DFT results

HZO (space group Cmmm, No. 65), substitutional N on the O site (NO), Wyckoff 4g, CN = 1 (Hf) + 2 (Zr), ⟨d⟩ = 2.10 Å by HSE06 hybrid DFT (remark: the host's gap may be too narrow; not checked against measurements) => (0/-1) charge transition level above the VBM 1.86 eV, (0/-1) charge transition level below the CBM 3.46 eV
c-boron nitride, B vacancy (VB), lowest-energy structure taken separately for each charge by r2SCAN meta-GGA (remark: not checked against measurements) => (0/-1) charge transition level above the VBM 1.69 eV, pressure coefficient of the energy separation from the VBM up to the (0/-1) level 2 meV/GPa, d[E$_C$ − ε(0/-1)]/dP 1 meV/GPa
C on Se's site in free-standing monolayer SnSe (puckered) by HSE06 hybrid DFT (remark: an unsure charge correction; such values missed their lab check) => (0/-2) charge transition level above the VBM 0.93 eV, (0/-2) charge transition level below the CBM 0.67 eV, (0/-2) transition level referenced to vacuum -3.84 eV
m-hafnia, substitutional Pd on the Hf site (PdHf), spin-polarized, total moment 1 μB at charge state -1 and 0 μB at charge state -2, not the lowest-energy structure but a metastable one at charge state -1 by HSE06 hybrid DFT => (-1/-2) charge transition level above the VBM 1.98 eV, (-1/-2) charge transition level below the CBM 3.74 eV
IGZO (space group P2/m, No. 10), substitutional Cr on the Ga site (CrGa), ordered cations, ground-state configuration in each charge state by r2SCAN meta-GGA (remark: not checked against measurements) => (+2/+1) charge transition level above the VBM 0.01 eV, pressure coefficient of the energy separation from the VBM up to the (+2/+1) level -24 meV/GPa, d[E$_C$ − ε(+2/+1)]/dP 43 meV/GPa
arsenic selenide (space group C2/m, No. 12), Ti interstitial (Ti$_\text{i}$) by DD-RSH-CAM (remark: a lower state may be missing; the guest may have taken a host atom's site; less sure for a partly filled d or f shell; this method missed its lab check) => (+3/+2) charge transition level above the VBM 0.70 eV, (+3/+2) charge transition level below the CBM 0.23 eV
H substituting for Se in free-standing monolayer 1T-PtSe$_2$ by r2SCAN+rVV10 (remark: such values missed their lab check) => (+1/0) charge transition level above the VBM 0.39 eV, (+1/0) charge transition level below the CBM 1.18 eV, (+1/0) transition level referenced to vacuum -5.56 eV, (0/-1) charge transition level above the VBM 1.25 eV, (0/-1) charge transition level below the CBM 0.32 eV, (0/-1) transition level referenced to vacuum -4.70 eV
sapphire (aluminum oxide), substitutional Br on the O site (BrO) by r2SCAN with HSE06 band edges (remark: the carriers may be the host's own; a charge may not be stable; the host's gap may be too narrow; this method missed its lab check) => (+2/+1) charge transition level above the VBM 0.55 eV, (+2/+1) charge transition level below the CBM 7.56 eV
S substituting for Zr in free-standing monolayer 1T-ZrS$_2$ by rev-vdW-DF2 (remark: such values missed their lab check) => (0/-2) charge transition level above the VBM 1.28 eV, (0/-2) charge transition level below the CBM -0.14 eV, (0/-2) transition level referenced to vacuum -5.31 eV
single H adatom on a freestanding 1T-SnSe$_2$ monolayer by rev-vdW-DF2 (remark: a shallow level, mostly set by the cell's size; depends on the cell's size; such values missed their lab check) => (+1/0) charge transition level above the VBM 0.40 eV, (+1/0) charge transition level below the CBM 0.31 eV, (+1/0) transition level referenced to vacuum -5.77 eV
β-Si3N4 (space group P63/m), P on Si's site next to a vacancy of N, in its lowest form at each charge by r2SCAN meta-GGA (remark: its two charges lie on unlike sites or axes; not checked against measurements) => (0/-3) charge transition level above the VBM 3.46 eV, pressure coefficient of the energy separation from the VBM up to the (0/-3) level 26 meV/GPa, d[E$_C$ − ε(0/-3)]/dP -12 meV/GPa
single indium atom adsorbed on a suspended InSe monolayer by r2SCAN+rVV10 (remark: a shallow level, mostly set by the cell's size; depends on the cell's size; such values missed their lab check) => (+1/0) charge transition level above the VBM 1.71 eV, (+1/0) charge transition level below the CBM 0.36 eV, (+1/0) transition level referenced to vacuum -4.55 eV
trigonal tellurium (space group P3$_1$21, No. 152), N on a lattice site (NTe) by DD-RSH-CAM + a hydrogenic model with r2SCAN's band mass (remark: an unsure finite-size correction; spin-orbit coupling matters here, and is left out; this method missed its lab check) => (0/-1) charge transition level above the VBM 0.00 eV, (0/-1) charge transition level below the CBM 0.44 eV
single hydrogen atom adsorbed on a suspended SnO monolayer by r2SCAN+rVV10 + spin-orbit coupling (remark: an unsure charge correction; such values missed their lab check) => (-1/-2) charge transition level above the VBM 4.14 eV, (-1/-2) charge transition level below the CBM -0.73 eV, (-1/-2) transition level referenced to vacuum -1.72 eV
hafnium orthosilicate (space group I4$_1$/amd, No. 141), Mo interstitial (Mo$_\text{i}$) by G0W0@r2SCAN + r2SCAN relaxation energies (remark: a lower state may be missing; less sure for a partly filled d or f shell; the host's gap may be too narrow; not converged with the cell's size; not checked against measurements) => (+1/0) charge transition level above the VBM 5.42 eV, (0/-2) charge transition level above the VBM 6.18 eV, (-2/-4) charge transition level above the VBM 6.92 eV
α-quartz GeO2 (space group P3121), interstitial Ta by G0W0@r2SCAN + r2SCAN relaxation energies (remark: a lower state may be missing; spin-orbit coupling matters here, and is left out; less sure for a partly filled d or f shell; an unsure finite-size correction; a charge may not be stable; the host's gap may be too narrow; the guest may have taken a host atom's site; not converged with the cell's size; not checked against measurements) => (+5/+4) charge transition level above the VBM 1.59 eV, (+4/+3) charge transition level above the VBM 1.26 eV
silicon, Pd on a lattice site (PdSi), μ$_{tot}$(q = +1) = 1 μB, μ$_{tot}$(q = 0) = 0 μB by HSE06 hybrid DFT (remark: the spin is unsure) => (+1/0) charge transition level above the VBM 0.33 eV, (+1/0) charge transition level below the CBM 0.81 eV [experiment: Si (Fd-3m): defect level above the valence band = 0.32 eV (single crystal, for Pd, donor), defect level above the valence band = 0.33 eV (for Pd, donor, substitutional)]
ceria (CeO2) (space group Fm-3m), interstitial Cl by HSE06 hybrid DFT (remark: a lower state may be missing; r2SCAN misplaces the host's 4f levels; the host's gap may be too narrow; this method missed its lab check) => (+3/+1) charge transition level above the VBM 1.11 eV, (+3/+1) charge transition level below the CBM 2.52 eV, (+1/-1) charge transition level above the VBM 1.64 eV, (+1/-1) charge transition level below the CBM 1.99 eV
4H-silicon carbide, substitutional W on the C site (WC), lattice site of multiplicity 2 and Wyckoff letter b, bonded to 4 Si, bond lengths averaging 1.88 Å by HSE06 hybrid DFT (remark: spin-orbit coupling matters here, and is left out; less sure for a partly filled d or f shell; the host's gap may be too narrow) => (+3/+2) charge transition level above the VBM 0.62 eV, (+3/+2) charge transition level below the CBM 2.52 eV, (+2/+1) charge transition level above the VBM 1.25 eV, (+2/+1) charge transition level below the CBM 1.89 eV, (+1/0) charge transition level above the VBM 1.75 eV, (+1/0) charge transition level below the CBM 1.39 eV [experiment: SiC (4H, P63mc): defect level below the conduction band = 1.45 eV (for W, deep donor (+/0), approximate optical photoionization threshold, photo-induced absorption threshold)]
Li interstitial inside the layer of free-standing monolayer 2H-WSe$_2$ by HSE06 hybrid DFT (remark: the same atoms are lower as another defect; such values missed their lab check) => (0/-1) charge transition level above the VBM 1.57 eV, (0/-1) charge transition level below the CBM 0.51 eV, (0/-1) transition level referenced to vacuum -3.91 eV, (-1/-2) charge transition level above the VBM 2.37 eV, (-1/-2) charge transition level below the CBM -0.29 eV, (-1/-2) transition level referenced to vacuum -3.11 eV
Sb adsorbed on a freestanding phosphorene monolayer by rev-vdW-DF2 (remark: such values missed their lab check) => (+1/0) charge transition level above the VBM 0.26 eV, (+1/0) charge transition level below the CBM 0.52 eV, (+1/0) transition level referenced to vacuum -4.89 eV, (0/-1) charge transition level above the VBM 0.97 eV, (0/-1) charge transition level below the CBM -0.19 eV, (0/-1) transition level referenced to vacuum -4.19 eV
aluminum nitride, substitutional Ru on the Al site (RuAl) by G0W0@r2SCAN + r2SCAN relaxation energies (remark: less sure for a partly filled d or f shell; the host's gap may be too narrow; not converged with the cell's size; not checked against measurements) => (+2/+1) charge transition level above the VBM 1.32 eV, (+1/0) charge transition level above the VBM 3.16 eV
α-quartz silicon dioxide (space group P3$_2$21, No. 154), P interstitial (P$_\text{i}$) by HSE06 hybrid DFT (remark: a lower state may be missing; the host's gap may be too narrow; this method missed its lab check) => (0/-1) charge transition level above the VBM 5.25 eV, (0/-1) charge transition level below the CBM 2.58 eV
freestanding GaTe monolayer with one Te vacancy by r2SCAN+rVV10 + spin-orbit coupling (remark: such values missed their lab check) => (+2/+1) charge transition level above the VBM -0.40 eV, (+2/+1) charge transition level below the CBM 2.12 eV, (+2/+1) transition level referenced to vacuum -5.81 eV, (+1/0) charge transition level above the VBM -0.14 eV, (+1/0) charge transition level below the CBM 1.85 eV, (+1/0) transition level referenced to vacuum -5.55 eV
amorphous indium gallium zinc oxide (In:Ga:Zn = 1:1:2 in atomic ratio) with interstitial oxygen, site of a peroxide dumbbell at defect charge 0, one O lying 2.01 Å from Zn and 2.17 Å from In, its partner 1.97 Å from Zn and 2.29 Å from In by HSE06 hybrid DFT (remark: a learned potential made the glass; not checked against measurements, and a related check on crystals missed; one site in one model; includes a lasting rearrangement of the glass) => (0/-2) charge transition level above the VBM 1.59 eV
YAl$_3$N$_4$ (space group Cm, No. 8), substitutional Ta on the Y site (TaY), atomically ordered alloy by HSE06 hybrid DFT (remark: spin-orbit coupling matters here, and is left out; less sure for a partly filled d or f shell; the host's gap may be too narrow) => (+2/+1) charge transition level above the VBM 2.90 eV, (+2/+1) charge transition level below the CBM 0.84 eV, (+1/0) charge transition level above the VBM 3.15 eV, (+1/0) charge transition level below the CBM 0.59 eV
boron carbide (space group Cm, No. 8), substitutional N on the C site (NC), at the 2a Wyckoff position with 4 B nearest neighbours, average distance 1.56 Å by DD-RSH-CAM (remark: this method missed its lab check) => (+1/-1) charge transition level above the VBM 2.73 eV, (+1/-1) charge transition level below the CBM 1.29 eV
C interstitial inside the layer of free-standing monolayer 2H-MoSe$_2$ by r2SCAN+rVV10 (remark: the same atoms are lower as another defect; such values missed their lab check) => (+1/0) charge transition level above the VBM -0.04 eV, (+1/0) charge transition level below the CBM 1.61 eV, (+1/0) transition level referenced to vacuum -5.62 eV
N on O's site in amorphous In-Ga oxide (In:Ga = 1:5), at an O site originally bonded to Ga at 1.83 Å, Ga at 1.95 Å, Ga at 1.95 Å by r2SCAN meta-GGA (remark: a learned potential made the glass; not checked against measurements, and a related check on crystals missed; one site in one model) => (+1/-1) charge transition level above the VBM 1.50 eV
hexagonal La2O3 (space group P-3m1), interstitial F by DD-RSH-CAM (remark: a lower state may be missing; r2SCAN misplaces the host's 4f levels; the host's gap may be too wide; the guest may have taken a host atom's site; this method missed its lab check) => (+1/-1) charge transition level above the VBM 2.47 eV, (+1/-1) charge transition level below the CBM 3.82 eV
cubic calcium fluoride, substitutional Ge on the Ca site (GeCa) by HSE06 hybrid DFT (remark: the host's gap may be too narrow) => (+2/0) charge transition level above the VBM 4.17 eV, (+2/0) charge transition level below the CBM 5.27 eV, (-3/-4) charge transition level above the VBM 9.12 eV, (-3/-4) charge transition level below the CBM 0.33 eV
gallium(III) nitride, Fe interstitial (Fe$_\text{i}$), lowest-energy structure taken separately for each charge by HSEsol (remark: not checked against measurements) => (+2/+1) charge transition level above the VBM 1.77 eV, pressure coefficient of the energy separation from the VBM up to the (+2/+1) level -7 meV/GPa, d[E$_C$ − ε(+2/+1)]/dP 44 meV/GPa